| Formula | Space group | Theory | Resistivity times mean free path along worst axis [×10⁻¹⁶ Ω m²] |
|---|---|---|---|
| orthorhombic Ga2PdMgSr | Imm2 | r2SCAN meta-GGA | 15.2 |